Computed values

DFT-PBEsol run on Li2FeP2S6 (P312), Te substituting for S, 16.7% Te finished: lattice constant a = 6.062 Å, lattice constant c = 6.641 Å, mean distance from the doped site to its nearest neighbour = 2.422 Å, change in volume per atom = 8.358 %
DFT-PBE run on Y3TlZnP4 (P-43m), Hg substituting for Tl, 1 in 4 finished: lattice constant a = 6.466 Å, mean distance from the doped site to its 4 nearest neighbours = 2.997 Å, change in volume per atom = -0.987 %
DFT-PBE run on GeN4SiSn (P2_1/m) finished: lattice constant a = 8.214 Å, lattice constant b = 3.145 Å, lattice constant c = 8.309 Å, density = 4.898 g/cm³, mean distance to the nearest neighbour = 1.819 Å, β of the conventional cell = 119.5 °
r2SCAN+D3(BJ) run on S7TeW4 (P3m1) finished: lattice constant a = 3.210 Å, lattice constant c = 25.25 Å
DFT-PBE run on 4H-Cu (P63/mmc), Zn substituting for Cu (site 1 of 2), 6.25% Zn finished: lattice constant a = 2.577 Å, lattice constant c = 8.427 Å, mean distance from the doped site to its 12 nearest neighbours = 2.586 Å, change in volume per atom = 0.995 %
DFT-PBE run on GaAl2N3 (P3m1), Cd substituting for Ga (site 2 of 2), 1 in 8 finished: lattice constant a = 3.166 Å, lattice constant c = 15.45 Å, mean distance from the doped site to its 4 nearest neighbours = 2.163 Å, change in volume per atom = 1.520 %
DFT-PBE run on mixed-valence perovskite AuCsI3 finished: lattice constant a = 8.465 Å, lattice constant c = 12.51 Å; vs experiment: a = 8.284, c = 12.092 Å (tetragonal distorted perovskite, powder X-ray diffraction)
DFT-PBEsol run on CoNiSi4 (P4/mmm), Fe_{Ni} center, 1 in 4 finished: lattice constant a = 3.768 Å, lattice constant c = 5.331 Å, mean distance from the doped site to its 8 nearest neighbours = 2.288 Å, change in volume per atom = -0.186 %
DFT-r2SCAN run on alpha-Ge3N4, C_{N} center (site 3 of 4), 1 in 16 finished: lattice constant a = 8.296 Å, lattice constant c = 5.902 Å, mean distance from the doped site to its 3 nearest neighbours = 1.903 Å, change in volume per atom = 1.009 %
DFT-PBE run on Si2TaTi (R-3m) finished: lattice constant a = 3.602 Å, lattice constant c = 17.89 Å, density = 7.059 g/cm³, mean distance to the nearest neighbour = 2.550 Å, shortest distance between two atoms = 2.540 Å
DFT-PBEsol run on O8ScTa2Y (P2), Mo_{Ta} center (site 1 of 2), 1 in 4 finished: lattice constant a = 4.999 Å, lattice constant b = 5.518 Å, lattice constant c = 5.154 Å, mean distance from the doped site to its 6 nearest neighbours = 1.985 Å, change in volume per atom = -2.248 %
DFT-r2SCAN run on GaTeCl, Sn substituting for Ga in a sheet, 1 in 12 finished: lattice constant a = 4.142 Å, lattice constant b = 5.975 Å, height between the outermost atoms = 5.355 Å, mean distance from the doped site to its nearest neighbour = 2.397 Å, change in area per atom = 2.146 %
DFT-r2SCAN run on Cd3HgSe5Zn (Cm) finished: lattice constant a = 7.402 Å, lattice constant b = 21.37 Å, lattice constant c = 7.408 Å
DFT (LDA) run on Li3Sb (P63/mmc) finished: lattice constant a = 4.565 Å, lattice constant c = 8.115 Å, density = 3.234 g/cm³, mean distance to the nearest neighbour = 2.631 Å, shortest distance between two atoms = 2.626 Å; vs experiment: a = 4.7, c = 8.31 Å (Na3As type), density 2.98 g/cm³ (α, Na3As type, X-ray density)
PBE+D3(BJ) run on H4MgZnO4 (C2/m), Sb substituting for Mg, 1 in 4 finished: lattice constant a = 10.76 Å, lattice constant b = 3.325 Å, lattice constant c = 5.690 Å, mean distance from the doped site to its 6 nearest neighbours = 2.367 Å, change in volume per atom = 7.432 %
DFT-PBE run on Cr2Ge6Mo (C222) finished: lattice constant a = 4.764 Å, lattice constant b = 8.220 Å, lattice constant c = 6.682 Å
DFT-PBEsol run on zinc-blende InSb (F-43m), Cd_{In} center, 1 in 16 finished: lattice constant a = 6.515 Å, mean distance from the doped site to its 4 nearest neighbours = 2.784 Å, change in volume per atom = -0.488 %
DFT-PBE run on AlAsInSb (Pm) finished: lattice constant a = 7.589 Å, lattice constant b = 4.376 Å, lattice constant c = 7.603 Å, density = 4.723 g/cm³, mean distance to the nearest neighbour = 2.612 Å, β of the conventional cell = 109.5 °
DFT-PBEsol run on Al2PbS4 (Cccm) finished: lattice constant a = 5.919 Å, lattice constant b = 10.29 Å, lattice constant c = 10.35 Å
DFT-PBE run on α-MoSi2 (I4/mmm), As substituting for Si, 1 in 18 finished: lattice constant a = 3.229 Å, lattice constant c = 7.893 Å, mean distance from the doped site to its 10 nearest neighbours = 2.662 Å, change in volume per atom = 0.957 %
DFT-PBEsol run on HfSe4Ti (Pc) finished: lattice constant a = 6.176 Å, lattice constant b = 6.454 Å, lattice constant c = 6.473 Å, density = 7.051 g/cm³, mean distance to the nearest neighbour = 2.564 Å, β of the conventional cell = 98.21 °
DFT-PBEsol run on AgBiCs2F6 (Fm-3m), Zn_{Ag} center, 1 in 4 finished: lattice constant a = 9.285 Å, mean distance from the doped site to its 6 nearest neighbours = 2.323 Å, change in volume per atom = -1.067 %
DFT-PBE run on AsIn2N (P3m1), Si_{N} center (site 1 of 2), 12.5% Si finished: lattice constant a = 3.984 Å, lattice constant c = 13.31 Å, mean distance from the doped site to its 4 nearest neighbours = 2.550 Å, change in volume per atom = 3.234 %
DFT-r2SCAN run on NaNbS2 (P6_3/mmc), Li_{Na} center, 1 in 8 finished: lattice constant a = 3.408 Å, lattice constant c = 14.00 Å, mean distance from the doped site to its 6 nearest neighbours = 2.723 Å, change in volume per atom = -1.110 %